Computed values

We ran RPBE on Mo3Si (space group #223) (structure type Cr3Si, tensile axis ∥ [110], other σij = 0) and found that its true stress at 1% elongation is 2.91 GPa, its true stress at 2.5% elongation is 6.95 GPa, its true stress at 5% elongation is 12.9 GPa, its true stress at 7.5% elongation is 17.8 GPa, its true stress at 10% elongation is 21.7 GPa and its true stress at 12.5% elongation is 24.3 GPa.